Simulation summary

Ta2Hf2C3N (#47)
functional: r²SCAN
calculated band gap: 0.00 eV

LaCu2Al3 (P6/mmm)
functional: PBEsol
atomic volume: 17.3 Å^3/atom

Zn5S4Te (#160), under 3 GPa
functional: Stillinger-Weber (force field)
remark: without LO-TO splitting
ω_max(Γ): 468 1/cm

LuLiSeTe (#156)
functional: PBEsol
calculated band gap: 1.52 eV

Mg2SiGeN4 (Pc)
functional: PET-MAD-S 1.6 (machine-learned potential)
formation energy from the elements: -1.08 eV atom⁻¹

WZn2MgAs4 (#121)
functional: LDA
density of states within about 0.2 eV of the Fermi energy: 0.126 states/eV per atom

InAl2Pt9 (#164)
functional: r²SCAN
formation energy from the elements: -0.61 eV atom⁻¹

RhAsTe (P213), on the lattice of RhAsSe
functional: r²SCAN
remark: without LO-TO splitting
ω_max(Γ): 299 1/cm

LiAg (R-3m)
functional: r²SCAN
room-temperature resistivity: 5.9 μΩ cm

Zn2Cu4HfMg (#123)
functional: MACE-MPA-0 (machine-learned potential)
remark: without LO-TO splitting
ω_max(Γ): 255 1/cm

Mo2Si (#140)
functional: SevenNet-l3i5 (machine-learned potential)
atomic volume: 14.6 Å^3/atom

Zn2PbO4 (Cmmm)
functional: PBEsol
remark: without LO-TO splitting
ω_max(Γ): 559 1/cm

AgPtTi (#129)
functional: PET-MAD-S 1.6 (machine-learned potential)
compression modulus: 130 GPa

AlInTe3 (#11)
functional: PET-OMAD-S+D3(BJ) (machine-learned potential)
remark: doubtful: it relaxed to a cell whose proportions differ from the given one's by over 8%
lowest optical-branch frequency at the BZ center (negative for an imaginary mode): 24.29 1/cm

Cu5Co (#123), ε_[001] = +0.75%, uniaxial
functional: TASK
density of states within about 0.2 eV of the Fermi energy: 0.406 states/eV per atom
spin polarisation near the Fermi level: -41.98 %
maximum atom-resolved spin moment: 1.999 μ_B

SrCa2O3 (P-3m1), at 4 GPa
functional: r²SCAN
ΔV/V_0: -3.384 %